At the DFT-r2SCAN level, rhombohedral TlBa<sub>6</sub>Zr<sub>6</sub>SbO<sub>21</sub> in R-3, no. 148 shows a magnetization M of 0.00 μB/atom. At the Boltzmann equation in r2SCAN level, monoclinic Ag<sub>2</sub>ZnSnO<sub>4</sub> in P2/m, no. 10 (temperature: 300, grain: 50) shows a directionally averaged lattice thermal conductivity κ<sub>L</sub> at 300 K from the r2SCAN phonon BTE of 10.07 W/m-K, a smallest eigenvalue of the κ<sub>L</sub> tensor at 300 K (r2SCAN-BTE) of 5.72 W/m-K, a r2SCAN Boltzmann-transport lattice thermal conductivity anisotropy (highest/lowest direction) at 300 K of 2.94, a r2SCAN Boltzmann-equation mean phonon linewidth relative to frequency at 300 K of 2.61 %, a fraction of the phonon thermal conductivity carried by interband tunneling at 300 K (r2SCAN BTE) of 2.47 % and a mean phonon thermal conductivity κ<sub>ph</sub> at 300 K and 50 nm grain size calculated with the r2SCAN functional of 4.8 W/m-K. At the r2SCANh level, rhombohedral MnFe<sub>2</sub>TiO<sub>6</sub> in R3, no. 146 shows a magnetization M of 0.50 μB/atom. According to r2SCAN+rVV10, monoclinic MgGa<sub>2</sub>Te<sub>4</sub> in Pc, no. 7 has a volumetric mass density of 5.01 g/cm³, a formation energy with respect to competing phases of 5 meV atom⁻¹ and a crystal binding energy relative to isolated atoms of 3.12 eV atom⁻¹. At the DFT-PBEsol level, tetragonal CaLaH<sub>3</sub>F<sub>2</sub> in P-4m2, no. 115 shows a magnetization M of 0.00 μB/atom. At the DFT-r2SCAN level, a (01-12)-oriented surface of rhombohedral Y<sub>3</sub>MnNi<sub>8</sub> in R3m, no. 160 shows an E<sub>surf</sub> of 1.78 J/m2. At the phonons at Γ and the response to a field (r2SCAN+rVV10) level, rhombohedral TlBiSe<sub>2</sub> (thallium bismuth diselenide) in R-3m, no. 166 (temperature: 600, bands: hse06, carriers: electrons, doping: 19) shows a DC dielectric constant specified in the AMSET settings of 84.9 and a ħω_po of 17 meV. According to r2SCAN's bands fitted to HSE06's (with spin-orbit coupling), tetragonal AgZn<sub>2</sub>AlTe<sub>4</sub> in I-42m, no. 121 (temperature: 900, bands: hse06, carriers: electrons, doping: 19) has an E<sub>CBM</sub> − E<sub>VBM</sub> of the bands used (HSE06+SOC) of 1.79 eV. According to DFT-r2SCAN, ZnCoAlO4 in Imma has a rigidity modulus of 102 GPa and an elastic modulus of 264 GPa. According to Boltzmann equation in r2SCAN+U, Ba2CuTaO6 in Fm-3m (temperature: 300) (remark: without scattering by spins) has a r2SCAN+U direction-averaged lattice thermal conductivity κ<sub>L</sub> at 300 K of 7.30 W/m-K, a lowest directional κ<sub>L</sub> at 300 K (r2SCAN+U, phonon BTE) of 7.30 W/m-K and a lattice thermal conductivity anisotropy κ<sub>max</sub>/κ<sub>min</sub> at 300 K (r2SCAN+U, BTE) of 1.00. At the DD-r2SCANH with spin-orbit coupling level, Mg2Sb3(BF4)4F9 in P3 shows a computed band-gap energy of 8.87 eV. According to HSE06, of the electrons alone, at long wavelengths, LaNb3O6 in P6322 has a double refraction of 1.051 and an optical index n of 2.811.